Calculated properties

With HSE06, we obtain for V_Si near the HfO₂/Si(001) interface (1.7 Å into the Si from interface 1, the upper (001) face of Si against HfO2, at a site bonded to 4 Si) (remark: one site in one model; the defect moves or rebonds away from this site) a shortest distance across the vacancy, Si-Si (charge state 0) of 2.37 Å.

Calculations on the reaction SiH3* → SiH2* + H* (decomposition of an adsorbed fragment; the group's H moves to a surface As atom that is three or more bonds from its site, and its Si atom bonds to a surface Ga atom that is two bonds from its site) at a threefold atom at the trench's edge and the dimer atom that it bears (Ga-SiH3 and As-H) on β2 phase of the otherwise clean GaAs(001)-(2×4) surface (2.55 nm² cell) with HSE06-D3(BJ)//r2SCAN+rVV10 (remark: r2SCAN+rVV10 missed its lab check on barriers) yield an activation barrier of 1.79 eV and a reverse barrier of 0.92 eV.

Calculations on the gas-phase protolysis W(OH)F5 + H2O → W(OH)2F4 + HF with transition-state theory with Eckart tunneling on r2SCAN-D4//ωB97X-D3(BJ) (remark: the same calculation in ωB97M-V missed its lab check on rates) yield a log10 of the rate constant in cm³ molecule⁻¹ s⁻¹ (100 °C, high-pressure limit) of -22.3, a log10 of the rate constant in cm³ molecule⁻¹ s⁻¹ (200 °C, high-pressure limit) of -20.7, a log10 of the rate constant in cm³ molecule⁻¹ s⁻¹ (300 °C, high-pressure limit) of -19.6 and a log10 of the rate constant in cm³ molecule⁻¹ s⁻¹ (400 °C, high-pressure limit) of -18.9.

Calculations on S on Ge's site next to a vacancy of Ge in diamond-cubic Ge [Fd-3m] (at the measured lattice, charge -1, spin 1/2, about Cs symmetry, nucleus: Ge with 4 Ge at 2.45 to 2.51 Å, 4.44 Å from the atom with the most spin, mean of 2 alike) with PBEsol on HSE06 geometries (remark: probably depends on the cell's size; sensitive to the k-mesh) yield a net spin on the atom (in its Voronoi cell) of 0.014 electrons.